{"compound": "Ti2NbMo", "space_group": "F-43m", "method": "r²SCAN", "interband ε2 (3 eV)": 18, "interband ε2 (5 eV)": 12}
{"compound": "monoclinic AuAgLa2", "space_group": "Pm", "method": "r²SCAN", "interband ε2 (3 eV)": 7.1, "interband ε2 (5 eV)": 5.4}
{"compound": "tetragonal Au4MgCa3", "space_group": "P4/mmm", "method": "r²SCAN", "interband ε2 (0.5 eV)": 52, "interband ε2 (0.75 eV)": 20, "interband ε2 (1 eV)": 12, "interband ε2 (1.25 eV)": 12, "interband ε2 (1.5 eV)": 7.0, "interband ε2 (2 eV)": 10}
{"compound": "HfZr2Rh2CuAl3", "space_group": "Amm2", "method": "r²SCAN", "interband ε2 (0.5 eV)": 15, "interband ε2 (0.75 eV)": 23, "interband ε2 (1 eV)": 52, "interband ε2 (1.25 eV)": 43, "interband ε2 (1.5 eV)": 35, "interband ε2 (2 eV)": 25}
{"compound": "Sr2AlSi", "space_group": "Amm2", "method": "r²SCAN", "interband ε2 (0.5 eV)": 2.1, "interband ε2 (0.75 eV)": 5.5, "interband ε2 (1 eV)": 8.8, "interband ε2 (1.25 eV)": 12, "interband ε2 (1.5 eV)": 13, "interband ε2 (2 eV)": 14}
{"compound": "cubic AuPdBa2", "space_group": "Fm-3m", "method": "r²SCAN", "interband ε2 (0.5 eV)": 0.22, "interband ε2 (0.75 eV)": 0.19, "interband ε2 (1 eV)": 0.19, "interband ε2 (1.25 eV)": 1.6, "interband ε2 (1.5 eV)": 4.1, "interband ε2 (2 eV)": 18}
{"compound": "orthorhombic Ga6Ag2Sr", "space_group": "Immm", "method": "r²SCAN", "interband ε2 (3 eV)": 19, "interband ε2 (5 eV)": 4.4}
{"compound": "hexagonal SnRhMn", "space_group": "P6_3/mmc", "method": "r²SCAN", "interband ε2 (3 eV)": 10, "interband ε2 (5 eV)": 8.9}
{"compound": "Sc6As3P2Te", "space_group": "C2/m", "method": "r²SCAN", "interband ε2 (3 eV)": 12, "interband ε2 (5 eV)": 9.4}
{"compound": "orthorhombic Pd2IrNb2", "space_group": "Immm", "method": "r²SCAN", "interband ε2 (3 eV)": 23, "interband ε2 (5 eV)": 12}
{"compound": "Zr2TiRu5B2", "space_group": "P4/mbm", "method": "r²SCAN", "interband ε2 (0.5 eV)": 30, "interband ε2 (0.75 eV)": 34, "interband ε2 (1 eV)": 22, "interband ε2 (1.25 eV)": 20, "interband ε2 (1.5 eV)": 18, "interband ε2 (2 eV)": 24}
{"compound": "Ca2Pt2In", "space_group": "Immm", "method": "r²SCAN", "interband ε2 (0.5 eV)": 64, "interband ε2 (0.75 eV)": 25, "interband ε2 (1 eV)": 16, "interband ε2 (1.25 eV)": 10, "interband ε2 (1.5 eV)": 7.8, "interband ε2 (2 eV)": 12}
{"compound": "tetragonal Ga5RuMg4", "space_group": "I4mm", "method": "r²SCAN", "interband ε2 (3 eV)": 17, "interband ε2 (5 eV)": 4.3}
{"compound": "CaAuZn2Ga", "space_group": "Imm2", "method": "r²SCAN", "interband ε2 (3 eV)": 6.3, "interband ε2 (5 eV)": 5.5}
{"compound": "monoclinic Ir2La6TeSe3", "space_group": "C2/m", "method": "r2SCAN+rVV10", "interband ε2 (0.5 eV)": 36, "interband ε2 (0.75 eV)": 27, "interband ε2 (1 eV)": 13, "interband ε2 (1.25 eV)": 7.5, "interband ε2 (1.5 eV)": 4.9, "interband ε2 (2 eV)": 3.1}
{"compound": "tetragonal Mg3La2Sr", "space_group": "P4/mmm", "method": "r²SCAN", "interband ε2 (3 eV)": 8.7, "interband ε2 (5 eV)": 3.4}